DFT results

Within r²SCAN, InNaRb$_2$Br$_4$ (P2/m) (remark: doubtful) is found to have a direction-averaged hole mass m$_h$ (harmonic mean) of 1.415 m₀. BeMg3Se4 (I-42m) was studied in r²SCAN, where its direction-averaged hole mass m$_h$ (harmonic mean) equals 0.524 m₀. CdZn$_5$Te$_6$ (P31m) was studied in r²SCAN, where its direction-averaged hole mass m$_h$ (harmonic mean) equals 0.273 m₀, its maximum zone-centre vibrational frequency of the computational cell equals 182.5 cm-1 and its energy of mixing ΔE$_{mix}$ (reference states: ZnTe and CdTe, both in space group P63mc) equals 4.331 meV per atom. Within PBEsol, ThSr$_2$S$_4$ (Cmmm) (remark: doubtful) is found to have a direction-averaged hole mass m$_h$ (harmonic mean) of 1.464 m₀. Within WC, magnesium boron nitride (P6$_3$/m) is found to have a direction-averaged hole mass m$_h$ (harmonic mean) of 1.903 m₀. Within HSE06, Ra$_2$NaO$_6$Br (Fm$\bar{3}$m) (remark: doubtful) is found to have a direction-averaged hole mass m$_h$ (harmonic mean) of 2.926 m₀. SnAu$_2$BaO$_2$Se$_2$ (C2) was studied in r²SCAN, where its direction-averaged hole mass m$_h$ (harmonic mean) equals 0.910 m₀. BaSr4N2Te2 (C2/m) was studied in PBEsol (remark: doubtful), where its direction-averaged hole mass m$_h$ (harmonic mean) equals 1.589 m₀. In$_2$AlGaP$_2$Sb$_2$ (Pm, #6) was studied in TM (remark: doubtful: the gap is so narrow that the bands may be inverted), where its direction-averaged hole mass m$_h$ (harmonic mean) equals 0.122 m₀. Within GLLB-SC, ZnSrSi$_2$N$_4$ (I$\bar{4}$) is found to have a direction-averaged hole mass m$_h$ (harmonic mean) of 1.952 m₀. Within r²SCAN, Ca$_4$As$_2$ClI (R$\bar{3}$m) is found to have a direction-averaged hole mass m$_h$ (harmonic mean) of 0.661 m₀. Within r2SCAN+D3(BJ), Al$_4$GaSb$_5$ (I$\bar{4}$) is found to have a direction-averaged hole mass m$_h$ (harmonic mean) of 0.177 m₀.